Computed values

Within optB88-vdW on rev-vdW-DF2 geometries, an ordered monolayer of the phosphonic acid C6H2F5O3P (R-PO(OH)2 → RPO3H* + H*, R = pentafluorophenyl, H* on a surface anion) on bare w-ZnO(10-10) (3.98 molecules per nm², 2 per cell) (remark: not checked against measurements; protons moved, so the layer isn't quite the equation's product) is found to have an average reaction energy per adsorbate (uncoated surface and gas as reference, negative = favourable) of -3.59 eV.
Within optB88-vdW on rev-vdW-DF2 geometries, an ordered monolayer of the alkyne C14H26 (R-C≡CH → RCC* + ½ H2, R = dodecyl) on bare NiAl(110) (4.33 molecules per nm², 1 per cell) (remark: not checked against measurements) is found to have an average reaction energy per adsorbate (uncoated surface and gas as reference, negative = favourable) of -2.48 eV.
An ordered monolayer of the carboxylic acid C12H22O2 (R-COOH → RCOO* + ½ H2, R = undec-10-enyl) on bare (110) surface of RuAl (5.32 molecules per nm², 2 per cell) was studied in BEEF-vdW on rev-vdW-DF2 geometries (remark: not checked against measurements; r2SCAN+rVV10's magnetism here may be an artefact), where its average reaction energy per adsorbate (uncoated surface and gas as reference, negative = favourable) equals -1.68 eV and its substrate workfunction (WF) before SAM deposition equals 4.91 eV.
Within optB88-vdW on rev-vdW-DF2 geometries, an ordered monolayer of the amine C10H6F17N (R-NH2 → RNH2*, R = 1H,1H,2H,2H-perfluorodecyl) on clean copper (110) surface (3.19 molecules per nm², 2 per cell) (remark: not checked against measurements; a thicker slab binds a little more weakly) is found to have an average reaction energy per adsorbate (uncoated surface and gas as reference, negative = favourable) of -2.02 eV.
Within rev-vdW-DF2, an ordered monolayer of the phosphonic acid C11H25O4P (R-PO(OH)2 → RPO3H* + H*, R = 11-hydroxyundecyl, H* on a surface anion) on clean monoclinic ZrO2(-111) (2.25 molecules per nm², 1 per cell) (remark: not checked against measurements; protons moved, so the layer isn't quite the equation's product) is found to have an average reaction energy per adsorbate (uncoated surface and gas as reference, negative = favourable) of -4.13 eV and a reaction energy per unit area relative to the uncoated surface and gas-phase molecules (negative = favorable) of -9.3 eV/nm².
An ordered monolayer of the alcohol C10H5F17O (R-OH → RO* + ½ H2, R = 1H,1H,2H,2H-perfluorodecyl) on clean rhodium (111) surface (2.3 molecules per nm², 1 per cell) was studied in optB88-vdW on rev-vdW-DF2 geometries (remark: not checked against measurements), where its average reaction energy per adsorbate (uncoated surface and gas as reference, negative = favourable) equals -1.31 eV.
An ordered monolayer of the phosphonic acid C4H11O3P (R-PO(OH)2 → RPO3H* + H*, R = butyl, H* on a surface anion) on clean rutile TiO2(110) (2.61 molecules per nm², 1 per cell) was studied in r²SCAN+rVV10 on rev-vdW-DF2 geometries (remark: not checked against measurements; sensitive to the slab's thickness), where its average reaction energy per adsorbate (uncoated surface and gas as reference, negative = favourable) equals -3.17 eV.
An ordered monolayer of the carboxylic acid C3H6O2 (R-COOH → RCOO* + ½ H2, R = ethyl) on clean silver (111) surface (4.63 molecules per nm², 1 per cell) was studied in optB88-vdW on rev-vdW-DF2 geometries (remark: not checked against measurements), where its average reaction energy per adsorbate (uncoated surface and gas as reference, negative = favourable) equals -0.57 eV.